With rev-vdW-DF2, we obtain for the surface reaction Si2Cl6* → SiCl2SiCl3* + Cl* over NiSi(111) (Ni/Si termination) at a Me-amd coverage of 1.9 per nm² (1.54 nm² cell, Me-amd: N,N'-dimethylacetamidinate) (remark: the search may have missed a lower arrangement of the layer) a Si-Cl distance in the transition state (breaking bond) of 2.17 Å, a magnitude of the transition state's imaginary frequency (rigid slab) of 69 cm-1, a net Bader charge on the adsorbate in the transition state of -0.47 e and a zero-point correction to the forward barrier of -0.04 eV. Calculations on the reaction SiCl3I* → SiCl2I* + Cl* on Co/Si-terminated CoSi2(110) with rev-vdW-DF2 (remark: a lower path, on which other bonds change too, may exist) yield a Si-Cl distance in the transition state (breaking bond) of 2.42 Å, a magnitude of the transition state's imaginary frequency (rigid slab) of 182 cm-1, a net Bader charge on the adsorbate in the transition state of -0.48 e and a zero-point correction to the forward barrier of -0.05 eV. With rev-vdW-DF2, we obtain for SiH3Cl(ads) → SiH3(ads) + Cl(ads) on RhSi(011) (MnP structure, b < a < c), Si termination, Si precoverage 12.6 nm⁻² (surface cell area 1.58 nm²) (remark: the search may have missed a lower arrangement of the layer) a Si-Cl distance in the transition state (breaking bond) of 2.32 Å, a magnitude of the transition state's imaginary frequency (rigid slab) of 150 cm-1, a net Bader charge on the adsorbate in the transition state of -0.17 e and a zero-point correction to the forward barrier of -0.02 eV. Calculations on SiCl4* → SiCl3* + Cl* on O-precovered, Si-terminated Mo3Si(110) (16.3 O/nm²) (surface cell area 1.35 nm²) with rev-vdW-DF2 (remark: the barrier may be too high, as the path starts above the reactants' lowest state; the surface itself rearranges; counts from the reactant's rearranged layer; the top may be too high, as its layer is in a higher form than the reactant's; the search may have missed a lower arrangement of the layer; may include a further rebuilding of the surface; the barrier may be too low, as DFT didn't follow the whole path; a lower path may have been missed) yield a Si-Cl distance in the transition state (breaking bond) of 2.88 Å, a magnitude of the transition state's imaginary frequency (rigid slab) of 26 cm-1, a net Bader charge on the adsorbate in the transition state of -0.37 e and a zero-point correction to the forward barrier of -0.03 eV.